DFT results

When Na1 P1 Pt3 (P4/nmm, no. 129) is calculated with r²SCAN, the E$_f$ is -0.55 eV atom⁻¹.